DFT results

According to DFT (PBEsol), the Cu/TaN/Cu trilayer of fcc Cu(111) and Ta-terminated rock-salt TaN(111), 3 atomic planes thick (bottom-to-top order, 13:9:13 commensurate interface supercell (surface cells per layer), max. strain 1.5%, layer-to-layer twist of close-packed rows 14°, then 14°, top electrode twinned with respect to the bottom one) (remark: the same calculation in r2SCAN missed its lab check; an idealized interface) has a work of adhesion between the TaN and the upper Cu of 4.20 J/m^2.
According to rev-vdW-DF2, adsorbed C₂H₄ on the aluminum-terminated (001) surface of θ-phase CuAl₂ precovered by 10.9 nitrogen atoms per square nanometer (surface cell area 1.46 nm²) (remark: the surface itself rearranges; may include a further rebuilding of the surface) has a shortest adsorbate-to-substrate C–Al bond distance of 2.00 Å, a longest C-H bond length in the adsorbate of 1.11 Å and a d(C–C) in the adsorbate of 1.57 Å.
According to harmonic transition-state theory on RPBE//rev-vdW-DF2, the reaction SiF2I* → SiF2* + I* on Si-terminated C49-TiSi2(021) (axes a < c < b) (remark: the surface itself rearranges; an earlier saddle may be higher) has a log10 of the backward rate constant in site⁻¹ s⁻¹ at 300 °C and unit coverages of 4.0.
According to ωB97M-V//ωB97X-D3(BJ), the gas-phase dissociative electron attachment e⁻ + SiPh → Si + Ph⁻ (remark: not checked against measurements) has a thermodynamic threshold (T = 0 K) of 2.46 eV.
According to rev-vdW-DF2, the reaction SiI2CH3* → CH3* + SiI2* on Si-terminated ZrSi2(021) (axes c < a < b) (remark: this method missed its lab check; only an estimate, as no saddle converged) has an activation energy from the adsorbed reactant of 1.47 eV.
At the HSE06 hybrid DFT level, B_Al–O_N in wurtzite aluminum nitride (ground-state structure at each charge state q) (remark: not checked against measurements) shows a (0/-1) charge transition level above the VBM at -1.5% hydrostatic volume change of 5.111 eV, a (0/-1) charge transition level above the VBM at +1.5% hydrostatic volume change of 5.010 eV, an ε(0/-1) − E_VBM at -2% biaxial (001) strain of 5.277 eV, an ε(0/-1) − E_VBM at +2% biaxial (001) strain of 4.814 eV, a thermodynamic transition level (0/-1) relative to the valence band maximum, uniaxial stress along [100] giving -1% strain, energetically preferred orientation of 5.097 eV and a thermodynamic transition level (0/-1) relative to the valence band maximum, uniaxial stress along [100] giving +1% strain, energetically preferred orientation of 5.013 eV.
According to r2SCAN+rVV10, a C atom (bonded to 3 H and C; one of 6 alike) of intact adsorbed SiH2(NHtBu)2 on hydroxyl-covered monoclinic HfO₂(-111) with OH densities of 2.3 nm⁻² (terminal) and 2.3 nm⁻² (bridging) (surface concentration Γ = 0.76 nm⁻²) has a r(C-H) of 1.09 Å, a bond distance R(C–C) of 1.54 Å and a Δz above the uppermost heavy atom of the adsorbate-free surface of 1.6 Å.
At the HSE06 hybrid DFT level, the point defect Ti_Al in zinc-blende aluminum antimonide (remark: this method missed its lab check on levels) shows a zero-phonon energy for hole capture at a centre of charge -1 of 0.94 eV.
At the r2SCAN meta-GGA level, N on C's site next to a vacancy of Si in 4H-SiC in P63mc (4H polytype, charge -3, on the Si site with 4 C at 1.88 to 1.89 Å and the C site with 4 Si at 1.88 to 1.90 Å, atom: N with 3 Si at 1.76 Å, part of the defect) shows a ground-state partial charge on nitrogen from Bader analysis of -2.28 e.
According to PBEsol on rescaled r2SCAN geometries, a free-standing 0.99 nm thick (0001) film of WC in P-6m2 (7 atomic layers, both faces W-terminated) has a Fermi-level DOS per atom of 0.222 states/(eV atom).
At the r2SCAN + Boltzmann transport with a constant mean free path level, YRh₂Ge₂ in I4/mmm (relaxed using the r2SCAN functional) (remark: this method missed its lab check; a component's sign depends on the scattering that is assumed) shows a weak-field ordinary Hall coefficient at 295 K with the magnetic field along the a axis of 4.61 ×10⁻¹⁰ m³/C, an ordinary part of the weak-field Hall coefficient at 295 K for H//c (R_H < 0 if electron-like) of -1.70 ×10⁻¹⁰ m³/C and a direction-averaged ordinary low-field Hall coefficient R_H at 295 K (negative for electrons) of 2.51 ×10⁻¹⁰ m³/C.
At the HSE06 on r2SCAN+rVV10 geometries level, wurtzite AlN with Y replacing Al at the 180° domain wall on (10-10) (IDB*-type inversion domain wall (zigzag), defect in the 0 charge state, areal defect density 1/93 Å⁻²) (remark: not checked against measurements) shows a binding energy of the defect to the domain wall, positive for attraction of 0.073 eV and a magnitude of the defect energy difference between the two domains of 0.000 eV.
At the HSE06 on r2SCAN geometries level, an O vacancy holding one H (charge 0; as H on metal; the missing O was bonded to 1 Ga and 3 Zn; nearest metals Ga at 1.7 Å, Zn at 2.1 Å, Zn at 2.1 Å, Zn at 2.5 Å and Ga at 3.2 Å) in amorphous gallium-zinc oxide (1:5 Ga:Zn) (remark: not checked against measurements; a learned potential made the glass; this form is never the stable one in HSE06) shows an rms EPR linewidth ΔB_rms (whole pattern, In, Ga and H hyperfine structure) of 89.1 mT, a standard deviation σ of the entire In, Ga and H hyperfine pattern in ESR after removing the nucleus with the largest contribution of 1.1 mT and a normalized participation ratio of the spin density (~150-atom cell) of 0.034.
According to r2SCAN+rVV10//rev-vdW-DF2, the reaction SiI3N(C(CH3)(NCH(CH3)2))(CH(CH3)2)* → iPr-amd* + SiI3* on Co/Si-terminated CoSi(100) (iPr-amd: N,N'-diisopropylacetamidinate) (remark: not checked against measurements; an adsorbate has partly split; a lower, chelated state may have been missed; the slab's lower magnetic state isn't used) has a surface reaction energy ΔE, each adsorbate in its own cell of -1.63 eV.
At the r2SCAN+rVV10//rev-vdW-DF2 level, the surface step HCOOH* + O* → HCOO* + OH* on the (0001) face of ruthenium (remark: the same calculation in rev-vdW-DF2 missed its lab check) shows a reaction barrier referenced to the separately adsorbed reactants of 0.54 eV.
At the HSE06 ΔSCF on r2SCAN+rVV10 geometries level, an Al atom (in C2H6Al; bonded to 2 C, and to Cl of the surface) of reacted AlMe3 (split into C2H6AlCl (with Cl from the slab, with no bond to the surface) and CH3 (on Si)) on Si(100)-(2×1), with one Cl on each dimer atom (coverage 0.85 per nm²) (remark: not checked against measurements; other products may be lower) shows an Al 2p3/2 chemical shift referenced to Al bonded to 3 C in trimethylaluminum (TMA) vapor of 0.03 eV.
According to PBEsol + defect scattering theory, the point defect Pᵢ in molybdenum (Mo) in Im-3m has a residual resistivity increase per at.% of defects, dilute limit of 10.3 μΩ cm per at.%.
At the r2SCAN meta-GGA level, a Zn atom (bonded to 4 O; 3.72 Å from the defect) at an O vacancy holding two H (charge 0; as two H on metals; the missing O was bonded to 2 In and 2 Zn; nearest metals In at 2.2 Å, In at 2.2 Å, Zn at 2.6 Å, Zn at 3.1 Å and In at 3.7 Å) in amorphous In-Ga-Zn oxide (In:Ga:Zn = 2:1:2) (remark: such values missed their lab check; a learned potential made the glass) shows a ⁶⁷Zn C_Q of 34.1 MHz and an EFG asymmetry parameter η of 0.71.
According to optB88-vdW//r2SCAN+rVV10, the reaction [C6H6N]* + Ru(PhEt)(Et-chd) → [C6H6N]Ru(PhEt)* + Et-chd (Ru(PhEt)(Et-chd) = (1-ethyl-1,4-cyclohexadiene)(ethylbenzene)ruthenium) at a full inhibitor layer of aniline (bound by aniline → C6H6N* + ½ H2; 4.5 per nm²), less one molecule per cell, on clean TiN(100) surface (1.78 nm² supercell) (remark: not checked against measurements; from a constrained structure, not a true saddle) has a saddle-point energy relative to the isolated reactants of 1.34 eV.
At the r2SCAN meta-GGA level, an O atom (bonded to 1 In, 1 Ga and 1 Zn; 3.94 Å from the defect) at interstitial H (charge -1; as a hydroxyl; nearest metals Zn at 2.3 Å, Ga at 2.3 Å, In at 2.5 Å, Ga at 2.8 Å and In at 2.8 Å) in amorphous InGaZnO₄ quenched at 3 K/ps (remark: not checked against measurements; a learned potential made the glass; it may ionize in a larger cell; metals trap two of the electrons, and in HSE06 such forms are almost never as stable as charge +1; without the cell's charged background, about 0.2 eV higher per unit of positive charge; with the core hole its sign may differ) shows an initial-state oxygen 1s core-electron binding energy minus its mean value in the film without defects of -0.30 eV and a ΔE_B(O 1s, initial state) with respect to the same site in the defect-free cell of 0.06 eV.
At the HSE06 on r2SCAN+rVV10 geometries level, N-bound H⁺ at the 180° (11-20) DW in wz-AlN (a-plane (armchair) inversion domain boundary, q = +1, one defect in every 107 Å² of boundary, no bowing during motion) (remark: not checked against measurements; the defect partly reverses its neighbours; uncorrected for its images' field, which can attract the wall) shows an E_a for the wall step through the defect, easier direction of 2.299 eV, a harder-direction activation barrier for a domain-wall step across the defect of 2.299 eV, an E_a for domain-wall motion past the defect (overall, easy direction) of 2.488 eV and a highest overall energy barrier for domain-wall motion past the defect in the harder direction of 2.489 eV.
At the rev-vdW-DF2 level, silicon incorporated substitutionally at one site in the highest atomic plane of the stepped iridium (211) surface shows a vertical position of Si above the clean surface's outermost atoms of -0.11 Å, an off-center displacement of Si of 0.11 Å, a shortest d(Si–Ir) of 2.53 Å, a net Bader charge of Si of 0.65 e and a maximum displacement of the host atoms of 0.03 Å.
At the CCSD(T)//ωB97X-D3(BJ) level, the gas-phase dissociative electron attachment e⁻ + NEt → C2H5⁻ + N (parent molecule: ethylnitrene) (remark: not checked against measurements) shows a thermodynamic threshold (T = 0 K) of 3.22 eV.
At the r2SCAN+rVV10 level, adsorbed O atom (O_ad) on free-standing monolayer 1T-ZrSe₂ (remark: the same atoms are lower as another defect; a lower state was found; not checked against measurements) shows an uncharged-defect formation energy (μ from O₂ gas) of 1.06 eV.
At the HSE06 hybrid DFT level, an N vacancy near the Si₃N₄/Al₀.₂₅Ga₀.₇₅N interface, polar faces of Al₀.₂₅Ga₀.₇₅N (interface 2, Al₀.₂₅Ga₀.₇₅N (000-1) (N face)/amorphous Si₃N₄, d = 5.3 Å into the Si₃N₄, site bonded to 3 Si atoms) (remark: one site in one model; a metastable level; includes a wider rearrangement of the stack; not converged with the cell's size; this method missed its lab check; includes rebonding) shows an optical (vertical) defect level for charge +2 → +3, referenced to the valence band edge of Al₀.₂₅Ga₀.₇₅N of 0.58 eV, a relaxation energy after the vertical transition from charge +2 to +3 of 1.62 eV and a configuration coordinate displacement ΔQ for the +3/+2 transition of 13.1 amu^½ Å.
According to DD-RSH-CAM, the point defect Be_Si in α-quartz silica (remark: the host's gap may be too wide) has a (-1/-2) level relative to the valence band maximum of 5.76 eV and a (-1/-2) level's depth below the conduction band minimum of 5.17 eV.
At the DFT-LDA level, TiO₂ in its rutile form (fully strained epitaxial (101) film on WO₂, P1 phase, ideal rutile axes) (remark: the same calculation in r2SCAN+rVV10 missed its lab check; r2SCAN+rVV10 missed a lab check of how strain shifts anatase's soft mode; undoped rutile TiO2 comes out much too soft) shows a frequency of the soft mode polarized along a of 118 cm⁻¹, a soft-mode frequency ω_s in the b direction of 110 cm⁻¹, a frequency of the soft mode polarized along c of 118 cm⁻¹, a fractional soft-mode contribution to ε_ion along a of 0.57, a b-axis soft-mode contribution normalized to the b-axis ionic dielectric constant of 0.17 and a soft-mode fraction of the ionic dielectric constant along c of 0.20.
At the r2SCAN meta-GGA level, Cr on Li's site in ferroelectric LiNbO3 in R3c shows a m_loc(Cr), q = +3, PAW-sphere projection of 1.87 Bohr magnetons and a m_loc(Cr), q = +2, PAW-sphere projection of 2.59 Bohr magnetons.
According to PBE0-D3(BJ)/SMD//B3LYP-D4, F⁻-induced Zr–O bond scission in the ZrO₂ model cluster Zr(OH)₃-OZr(OH)₃ in water (with 3 extra explicit water molecules and 1 M etchant, route where the new group first attaches to the metal) (remark: this method missed its lab check; the metal has fewer neighbors than in many solids, so may react far more easily than its film; the metal may hold too few waters; ωB97M-V's barriers on metals are below measured ones; forms with a further bridge, which can be much lower, were left out) has a Gibbs energy of activation at 25 °C taken as the largest increase from the reactants or any preceding minimum on or off the reaction path of 47.0 kJ/mol and a lg(k/s⁻¹) per bond from Eyring theory at 25 °C and c(etchant) = 1 mol/L of 4.6.
At the rev-vdW-DF2 level, CHCC surface species on a TaSi₂(10-12) slab with silicon termination (remark: this method missed its lab check; the surface itself rearranges) shows a formation energy relative to CH₄(g) and H₂(g) of 3.59 eV.
According to ωB97M-V//ωB97X-D3(BJ), the gas-phase dissociative ionization e⁻ + GaMe2(tBu) → GaMe2 + tBu⁺ + 2 e⁻ (remark: not checked against measurements) has a thermodynamic threshold (T = 0 K) of 9.34 eV.
At the DD-RSH-CAM level, the point defect Ca_Ga in cubic gallium arsenide (remark: a lower state may be missing; spin-orbit coupling matters here, and is left out; may be too deep; this method missed its lab check) shows a (0/-1) level relative to the valence band maximum of 0.37 eV and a (0/-1) level's depth below the conduction band minimum of 1.20 eV.